First-principles data

Q: What does PBEsol+DMFT give for SrRh2SiAs (I4mm)?
A: The largest lasting moment of a d shell in the paramagnet is 0.069 μB, the largest instantaneous moment of a d shell is 1.160 μB and the mass enhancement of the quasiparticles is 1.078.

Task: estimate the PBEsol+DMFT result for CuPtF6 (R-3) (+2% uniaxial strain along [0001]).
Answer: largest lasting moment of a d shell in the paramagnet 0.951 μB and largest instantaneous moment of a d shell 0.985 μB

Task: estimate the PBEsol+DMFT result for VWS4 (Amm2).
Answer: largest lasting moment of a d shell in the paramagnet 0.466 μB, largest instantaneous moment of a d shell 1.809 μB and mass enhancement of the quasiparticles 1.449

Q: What does PBEsol+DMFT give for CuAg3Br4Cl4 (C2/m)?
A: The largest lasting moment of a d shell in the paramagnet is 0.000 μB, the largest instantaneous moment of a d shell is 0.106 μB and the mass enhancement of the quasiparticles is 1.000.

Q: What does PBEsol+DMFT give for ScV3N4 (Cmmm)?
A: The largest lasting moment of a d shell in the paramagnet is 0.604 μB, the largest instantaneous moment of a d shell is 1.838 μB and the mass enhancement of the quasiparticles is 1.677.

Q: What does PBEsol+DMFT give for V3Ag (Pm-3n)?
A: The largest lasting moment of a d shell in the paramagnet is 0.552 μB, the largest instantaneous moment of a d shell is 2.012 μB and the mass enhancement of the quasiparticles is 1.553.

Task: estimate the PBEsol+DMFT result for Ba2V3O9 (P21).
Answer: largest lasting moment of a d shell in the paramagnet 0.995 μB and largest instantaneous moment of a d shell 1.578 μB

Task: estimate the PBEsol+DMFT result for HfTi2Ga (Pmmm).
Answer: largest lasting moment of a d shell in the paramagnet 0.202 μB, largest instantaneous moment of a d shell 1.645 μB and mass enhancement of the quasiparticles 1.148

Task: estimate the PBEsol+DMFT result for LaScNi2Sn2 (P-3m1).
Answer: largest lasting moment of a d shell in the paramagnet 0.056 μB, largest instantaneous moment of a d shell 0.988 μB and mass enhancement of the quasiparticles 1.192

Q: What does PBEsol+DMFT give for Y6CrIn2N3 (C2/m)?
A: The largest lasting moment of a d shell in the paramagnet is 4.638 μB and the largest instantaneous moment of a d shell is 4.684 μB.

Task: estimate the PBEsol+DMFT result for NiS2 (Pnnm) (on the lattice of NiSe2).
Answer: largest lasting moment of a d shell in the paramagnet 0.657 μB, largest instantaneous moment of a d shell 1.177 μB and mass enhancement of the quasiparticles 2.399

Task: estimate the PBEsol+DMFT result for Zr2NiSn (P21/m).
Answer: largest lasting moment of a d shell in the paramagnet 0.069 μB, largest instantaneous moment of a d shell 1.063 μB and mass enhancement of the quasiparticles 1.078